First-principles data

[PBE] Li2TaPO6 (R3), neutral P vacancy, 40-atom cell (remark: doubtful): total spin magnetic moment of the cell = 0.000 μB, maximum site-projected spin moment = 0.000 μB
[LDA] ordered Ge₁.₅Si₁.₅N₄ (C2, #5), neutral V_Si (site 1 of 2), 28-site supercell: total spin magnetic moment of the cell = 4 μB, maximum site-projected spin moment = 0.262 μB
[LAK] rutile VO2 (P42/mnm), neutral V vacancy, 24-atom cell (remark: doubtful): total spin magnetic moment of the cell = 3.001 μB
[vdW-DF] ordered Hf₀.₂₅Ti₀.₇₅O₂ (Cm, #8), Bi_Ti (site 1 of 3), substituted fraction x = 1/9: total spin magnetic moment of the cell = 1 μB, maximum site-projected spin moment = 0.166 μB
[PBEsol] KH₂OBr₃ (Pc, #7), neutral V_K, 28-site supercell: total spin magnetic moment of the cell = 1 μB, maximum site-projected spin moment = 0.126 μB
[PBEsol] ScAlO₃ (scandium aluminum oxide) (R32, #155), neutral V_Al, 40-site supercell: total spin magnetic moment of the cell = 3.001 μB, maximum site-projected spin moment = 0.255 μB
[LDA] Ag2InGaTe4 (I-4), Ge substituting for Ga, 1 in 4 (remark: doubtful): total spin magnetic moment of the cell = 0.448 μB, maximum site-projected spin moment = 0.058 μB
[PBEsol] In₃GaAlAs₅ (indium gallium aluminum arsenide) (Cm, #8), neutral In_As (next to 3 Al and 1 In), 30-site supercell (remark: doubtful): total spin magnetic moment of the cell = 0.223 μB, maximum site-projected spin moment = 0.040 μB
[r2SCAN+D4] GaInO₃ (gallium indium oxide) (R3, #146), Zn_In (3-fold site), Zn doping level: 25%: total spin magnetic moment of the cell = 1 μB, maximum site-projected spin moment = 0.147 μB
[PBEsol] BaSrTi₂O₆ (barium strontium titanium oxide) (R3m, #160), Bi_Ti (site 2 of 2), substituted fraction x = 1/8 (remark: doubtful): total spin magnetic moment of the cell = 0.407 μB, maximum site-projected spin moment = 0.052 μB
[PBEsol] In₂Ga₂AlP₅ (indium gallium aluminum phosphide) (Cm, #8), neutral V_P (site 5 of 5), 30-site supercell (remark: doubtful): total spin magnetic moment of the cell = 0.375 μB, maximum site-projected spin moment = 0.037 μB
[MS2] Sn4S5Se3 (P3m1), Ta substituting for Sn (site 2 of 4), 25% Ta (remark: doubtful: the moment doesn't fit the electron count, so bands are partly filled on this k-mesh): total spin magnetic moment of the cell = 0.627 μB, maximum site-projected spin moment = 0.427 μB
[PBEsol] LaYAl₂O₆ (lanthanum yttrium aluminum oxide) (R32, #155), neutral V_Al, 40-site supercell: total spin magnetic moment of the cell = 2.999 μB, maximum site-projected spin moment = 0.378 μB
[r2SCAN+D3(BJ)] ordered Ge₀.₅Si₀.₅O₂ (C2, #5), neutral V_Si, 36-site supercell: total spin magnetic moment of the cell = 2 μB, maximum site-projected spin moment = 0.669 μB
[PBEsol+U] MnS (manganese sulfide) (R3̄m, #166), Cl_S, substituted fraction x = 1/14 (remark: doubtful): total spin magnetic moment of the cell = 0.007 μB, maximum site-projected spin moment = 4.398 μB
[HSE06] ordered Bi₂Se₁.₅Te₁.₅ (Cm, #8), Ge_Bi (site 3 of 4), substituted fraction x = 1/12 (remark: doubtful): total spin magnetic moment of the cell = 0.500 μB, maximum site-projected spin moment = 0.067 μB
[r2SCAN] W3MoO12 (P4), Ta substituting for W (site 1 of 3), 1 in 6 (remark: doubtful: the moment doesn't fit the electron count, so bands are partly filled on this k-mesh): total spin magnetic moment of the cell = 0.555 μB, maximum site-projected spin moment = 0.066 μB
[LDA] Zn₃S₂Se (P3m1, #156), Bi_Se (site 1 of 2), substituted fraction x = 1/8 (remark: doubtful: the moment doesn't fit the electron count, so bands are partly filled on this k-mesh): total spin magnetic moment of the cell = 0.556 μB, maximum site-projected spin moment = 0.234 μB
[PBEsol] TiGe₃O₈ (C2/m, #12), N_O (site 2 of 3), N doping level: 12.5%: total spin magnetic moment of the cell = 1 μB
[PBE+D3] GaSe (P-6m2), neutral H interstitial, 32-atom cell (remark: doubtful: the moment doesn't fit the electron count, so bands are partly filled on this k-mesh): total spin magnetic moment of the cell = 0.562 μB, maximum site-projected spin moment = 0.112 μB
[PBE] ordered Zn₀.₂₅Cd₀.₇₅O (P4̄3m, #215), Cu_Zn, substituted fraction x = 1/4: total spin magnetic moment of the cell = 1.074 μB, maximum site-projected spin moment = 0.585 μB
[LDA] GeSiS4 (I-4), Cl substituting for S, 1 in 20: total spin magnetic moment of the cell = 1 μB, maximum site-projected spin moment = 0.391 μB
[r2SCAN+rVV10] Ba₂SnTiO₆ (barium tin titanium oxide) (Fm3̄m, #225), Ta_Sn, substituted fraction x = 1/4 (remark: doubtful): total spin magnetic moment of the cell = 0.333 μB, maximum site-projected spin moment = 0.092 μB
[PBEsol] ordered Si₀.₅Ge₂.₅N₄ (Pm, #6), Sb_Ge (site 5 of 5), substituted fraction x = 1/10 (remark: doubtful): total spin magnetic moment of the cell = 0.333 μB, maximum site-projected spin moment = 0.061 μB
[PBEsol] Li₂S (lithium sulfide) (Immm, #71), P_S, +3.6% (110) epitaxial strain, dopant fraction 1/8: total spin magnetic moment of the cell = 1 μB, maximum site-projected spin moment = 0.568 μB
[revPBE] ordered Hf₀.₇₅Zr₀.₂₅O₂ (Pmm2, #25), In_Hf (site 1 of 2), substituted fraction x = 1/6: total spin magnetic moment of the cell = 0.994 μB, maximum site-projected spin moment = 0.130 μB
[HSE03] HgZn₂Sn₃P₆ (mercury zinc tin phosphide) (P4̄m2, #115), In_Sn (site 2 of 2), substituted fraction x = 1/6 (remark: doubtful: a missing or small moment may come from starting with too little spin, or none): total spin magnetic moment of the cell = 0.002 μB, maximum site-projected spin moment = 0.000 μB
[WC] pyrochlore La₂Ti₂O₇ (Fd3̄m, #227), vanadium incorporated on the Ti sublattice, substituted fraction x = 1/8: total spin magnetic moment of the cell = 1 μB, maximum site-projected spin moment = 0.917 μB
[PBE] InAlAsSb (R3m), neutral In-on-As antisite, 28-atom cell (remark: doubtful: the moment doesn't fit the electron count, so bands are partly filled on this k-mesh): total spin magnetic moment of the cell = 1.016 μB, maximum site-projected spin moment = 0.128 μB
[PBE] In₂GaAlN₄ (indium gallium aluminum nitride) (I4̄, #82), Hg_Ga, substituted fraction x = 1/4 (remark: doubtful): total spin magnetic moment of the cell = 0.333 μB, maximum site-projected spin moment = 0.056 μB
[LDA] BiSbTe₂ (P3m1, #156), neutral Sbᵢ, 36-site supercell (remark: doubtful): total spin magnetic moment of the cell = 0.464 μB, maximum site-projected spin moment = 0.096 μB
[r2SCAN+rVV10] 2H-MoSe₂ (P6₃/mmc, #194), neutral Hᵢ, 24-site supercell (remark: doubtful): total spin magnetic moment of the cell = 0.312 μB, maximum site-projected spin moment = 0.079 μB